Calculated properties

At the MACE-MPA-0 (machine-learned potential) level, CsCuCl2 [P4/nmm, tetragonal] (remark: without LO-TO splitting) shows a highest optical phonon frequency at Γ of 219 1/cm.